Simulation summary

compound  space group  case  theory  remark  result
La3Pt2CuIn3(10-10) surface  P-62m  20.0 Å thick film  r²SCAN  -  density of electronic states g(E) within roughly 0.2 eV on either side of the Fermi level 0.653 states/eV per atom
CaZrP2  R3m  -  r²SCAN  -  density of electronic states g(E) within roughly 0.2 eV on either side of the Fermi level 0.149 states/eV per atom
Mg4La2AuAg  Amm2  -  r²SCAN  -  density of electronic states g(E) within roughly 0.2 eV on either side of the Fermi level 0.601 states/eV per atom
Ti3Mo2Zn  P4/mmm  -  AM05  doubtful: the average over energy may be far from the value at the Fermi level itself, and can even change the other way  density of electronic states g(E) within roughly 0.2 eV on either side of the Fermi level 1.191 states/eV per atom
SrCaAuAl  Amm2  -  GGA-PBEsol  -  density of electronic states g(E) within roughly 0.2 eV on either side of the Fermi level 0.838 states/eV per atom; mean Fermi velocity ⟨vF⟩ 4.029 10⁵ m/s; polycrystalline shear modulus in the Voigt-Reuss-Hill approximation 13.65 GPa; Hill-averaged Young's modulus 36.18 GPa; Voigt-Reuss-Hill Poisson ratio ν_VRH 0.326; polycrystalline longitudinal sound velocity 3.192 km s⁻¹
HfIrGe(100) surface  Pnma  6.5 Å thick film  r²SCAN  -  density of electronic states g(E) within roughly 0.2 eV on either side of the Fermi level 0.522 states/eV per atom
Mg3Y3Zn2Al  -  film with its surfaces parallel to the (10-10) planes, around 13 Å in thickness, indices relative to the ordered structure's axes  optB88-vdW  -  density of electronic states g(E) within roughly 0.2 eV on either side of the Fermi level 0.848 states/eV per atom
LaPtAuAl2(100) surface  P4/nmm  8.7 Å thick film  GAM  -  density of electronic states g(E) within roughly 0.2 eV on either side of the Fermi level 0.714 states/eV per atom
PdNi3GeSi  P3m1  -  vdW-DF-cx  -  density of electronic states g(E) within roughly 0.2 eV on either side of the Fermi level 0.561 states/eV per atom
Ca4PtAu  -  film with its surfaces parallel to the (101) planes, slab thickness ca. 12 Å, Miller indices {111} in the underlying cubic lattice, Mg substitution at the outermost Ca positions  r²SCAN  -  density of electronic states g(E) within roughly 0.2 eV on either side of the Fermi level 0.363 states/eV per atom
TaW5(100) surface  C2/m  14.3 Å thick film  r²SCAN  doubtful  density of electronic states g(E) within roughly 0.2 eV on either side of the Fermi level 0.614 states/eV per atom
Mg3Sc4Hf  P4/mmm  (110) surface, 9.1 Å film  HSE  -  density of electronic states g(E) within roughly 0.2 eV on either side of the Fermi level 0.773 states/eV per atom